Simulation summary

We ran GGA-PBEsol on Ti₃Co₃GeSi₂ (P6̄2m) (at 12 GPa) and found that its lattice constant a is 5.866 Å, its lattice constant c is 3.671 Å, its density is 6.820 g/cm³ and its mean distance to the nearest neighbour is 2.352 Å. When ordered Ga₀.₅Sc₀.₅N (P3m1) (on the lattice of GaAlN2) is calculated with GGA-PBEsol (remark: without LO-TO splitting), the highest zone-center phonon frequency is 753 cm-1. When TiAl (R3̄m) is calculated with EAM (force field), the volume is 17.5 Å³/atom. We ran rev-vdW-DF2 on Ge₂Sc₂STe₄ (R3m) and found that its formation energy is -0.72 eV/atom. We ran r2SCAN meta-GGA on an atomically thin sheet of PtSe (on the lattice of PtTe) and found that its lowest optical phonon at the zone centre (negative if imaginary) is 98.51 cm⁻¹. We ran PBE+D3(BJ) on Zn₂AsBr (R3m) and found that its volume is 25.0 Å³/atom. When FeCoTe₂ (Imm2) (+1.2% biaxial strain in the (001) plane) is calculated with PET-OMat-S (machine-learned potential), the volume is 18.5 Å³/atom. When Ba₂ZrSnO₆ (Fm3̄m) is calculated with GGA-PBE, the lowest optical phonon at the zone centre (negative if imaginary) is 68.14 cm⁻¹, the mean electronic relative permittivity is 4.632, the long-wavelength refractive index (mean over directions) is 2.152 and the birefringence (extraordinary less ordinary index) is 0.000. We ran GGA-PBE on Sr2RuNbO6 (I4/m) (+2.25% biaxial strain in the (001) plane) and found that its strain normal to the (001) plane is -1.376 %. We ran PET-OMAD-S (machine-learned potential) on Ba2NbTiO6 (P4/mmm) (-2% biaxial strain in the (110) plane) and found that its energy relative to the unstrained cell is 11.67 meV/atom and its mean in-plane stress, positive in tension is -7.385 GPa. When a sheet of SnGeHf2O6 (+1% biaxial strain in its plane) is calculated with PBE0@PBE (remark: doubtful), the ionization energy is 6.95 eV. When ZrCl₄ (P2/c) (-3% uniaxial strain along [100]) is calculated with PBE+D3(BJ) (remark: doubtful), the hole mass (harmonic mean over directions) is 1.901 m_e.